First-principles data

Within GGA-PBEsol, hexagonal EuCuSb (P63/mmc, hexagonal) is found to have an electrical resistivity at 300 K of 34.0 μΩ·cm.
hexagonal YCuAl (P-62m, hexagonal) was studied in r²SCAN, where its electrical resistivity at 300 K equals 32.0 μΩ·cm.
Within GGA-PBEsol, orthorhombic GdTe3 (Cmcm, orthorhombic) is found to have an electrical resistivity at 300 K of 13.0 μΩ·cm.
Within GGA-PBEsol, ScCrRh4Al2 (P4/mmm) is found to have an electrical resistivity at 300 K of 85.0 μΩ·cm.